Simulation summary

## Mg2FeCu7In2 (Pm), distant pair
r2SCAN+rVV10 results
remark: doubtful: it includes the strain energy of another functional's geometry
energy of the pair relative to the two isolated defects: 0.069 eV

## Sn3Ge3Se5Te (P1), neutral Sn vacancy (next to 5 Se and 1 Te), 36-atom cell
HSE results
theoretical largest spacing between adjacent energy levels near the Fermi level: 0.525 eV
theoretical occupied-unoccupied gap: 0.000 eV

## ScInZnSe3 (Cmcm)
HISS results
theoretical band gap: 2.07 eV

## HfSnS4, phosphorus incorporated on the sulfur sublattice (P_S) (next to 1 Hf and 2 Sn) in a sheet, 12.5% P substitution
r²SCAN results
net magnetic moment of the simulation cell (spin only): 1 Bohr magnetons
highest spin moment of any atom: 0.507 Bohr magnetons

## Ti3B4 (C2/m), cadmium incorporated on the titanium sublattice (Cd_Ti) (7-fold site), 1 out of 15
PET-OMAD-S (machine-learned potential) results
substitutional energy: 3.50 eV

## Zr6VGa2, (10-10)-oriented slab, thickness t ≈ 13 Å (ordered-cell indices), Sn substitution at the outermost Ga sites
GGA-PBEsol results
N(E) within ~0.2 eV of E_F: 1.187 states/eV per atom

## TaIr3Si2 (P4/mmm)
GGA-PBEsol results
N(E) within ~0.4 eV of E_F: 0.477 states/eV per atom
G_H: 123.3 GPa
Young's modulus E in the Hill approximation: 324.0 GPa
C11: 535.0 GPa
C12: 104.5 GPa
C13: 222.5 GPa

## CdZn3S3Se (P3m1), neutral vacant zinc site (Va_Zn) (site 5 of 6), 48-atom simulation cell
HSE results
remark: doubtful: the moment doesn't fit the electron count, so bands are partly filled on this k-mesh
theoretical largest spacing between adjacent energy levels near the Fermi level: 1.832 eV
theoretical occupied-unoccupied gap: 0.000 eV
net magnetic moment of the simulation cell (spin only): 1 Bohr magnetons
highest spin moment of any atom: 0.450 Bohr magnetons

## ScCoCuSn (F-43m), neutral cobalt-on-copper antisite defect (Co_Cu), 32-atom simulation cell
HSE results
spin polarisation near the Fermi level: -28.03 %
net magnetic moment of the simulation cell (spin only): 14.74 Bohr magnetons
highest spin moment of any atom: 1.885 Bohr magnetons

## In2GaAlAs4 (Pm), O substituting for As (next to 1 Ga and 3 In), 1 in 16
DFT-LDA results
remark: doubtful: it includes the strain energy of another functional's geometry
substitutional energy: -1.83 eV

## cuprite (dicopper oxide), (311) facet, film 5.1 angstroms in thickness
vdW-DF2 results
remark: doubtful: it includes the strain energy of another functional's geometry
surface energy: 0.65 J/m^2

## Zr2AuAg (P4mm)
PET-OMAD-S (machine-learned potential) results
wavenumber of the lowest-lying optical phonon at the Brillouin zone centre (negative if imaginary): 108.8 cm-1

## SrNbIr (P4/nmm), zirconium incorporated on the niobium sublattice (Zr_Nb), 1 out of 8
GGA-PBEsol results
N(E) within ~0.4 eV of E_F: 0.822 states/eV per atom

## TaTi2Sn2Se10 (P3m1), neutral selenium-on-tin antisite defect (Se_Sn) (site 2 of 2), 45-atom simulation cell
SCAN+rVV10 results
N(E) within ~0.4 eV of E_F: 0.291 states/eV per atom

## Ti2NbZn (P4/mmm), neutral vacant titanium site (Va_Ti), 32-atom simulation cell
GGA-PBEsol results
N(E) within ~0.4 eV of E_F: 1.070 states/eV per atom

## (010) double perovskite LiLa2NbO6 surface, film 8.6 angstroms in thickness
GGA-PBEsol results
surface energy: 1.02 J/m^2